At the DFT-r2SCAN level, HfRe2 in P63/mmc shows a plasmonic quality −ε1/ε2 at 800 nm of 0.00, a reflectance at 800 nm of 60 % and a transmittance of daylight through a film 10 nm thick of 14 %.

According to DFT-r2SCAN, YMgGa in P-62m has a plasmonic quality −ε1/ε2 at 800 nm of 0.00, a reflectance at 800 nm of 59 %, a transmittance of daylight through a film 10 nm thick of 18 % and a contrast of the reflectance between polarisations at 800 nm of 10 points.